crystal; symmetry; system; method; single-atom (Einstein) wavenumber (stiffest axis, with all other atoms held) [cm-1]; single-atom (Einstein) wavenumber (middle axis, with all other atoms held) [cm-1]; single-atom (Einstein) wavenumber (softest axis, with all other atoms held) [cm-1]
bixbyite In2O3; Ia-3; C on O's site next to F on O's site, charge -1, C1 symmetry, atom: the defect's C, with 4 In as neighbours; r²SCAN; 725; 617; 557